Calculated properties

ordered Ta0.5Nb0.5Te0.5Se3.5 in P1, #1 by r2SCAN meta-GGA -> V/N 23.8 Å³ per atom
cubic Na3SbSe4 in I-43m, (001) surface, 18.5 Å film by DFT (PBEsol) -> E_vac − E_CBM 4.59 eV
RuPtAuCu in Pmm2, (110) surface, 6.7 Å film by PET-OMat-S (machine-learned potential) -> specific surface energy 1.43 J/m^2
Si3CGe2 in I-4m2, #119 by GFN1-xTB (tight binding) -> DOS near E_F (about ±0.4 eV) 0.074 states/eV per atom